When clean CoSi$_2$(111) (Si-Co-Si trilayer at the surface) after uptake of 16.4 O/nm² (1.10 nm² cell) is calculated with r2SCAN+rVV10 (remark: a rebuilt layer, which a real surface needn't reach; from a provisional projection; the slab may be too thin), the initial-state average ICOHP of the back bonds to Co left unbroken, for surface Si that gains 1 added O neighbors is -1.79 eV and the final-state average ICOHP of the unbroken back bonds to Co of surface Si atoms having 1 added O neighbors is -2.26 eV.